monoclinic ordered Sn₀.₂₅Si₀.₇₅ in P2₁/m, no. 11; GFN1-xTB (tight binding); atomic volume: 24 Å³/atom
orthorhombic ordered Zr₀.₅Ti₀.₅Si in Pmn2₁, no. 31; PBEsol; atomic volume: 16 Å³/atom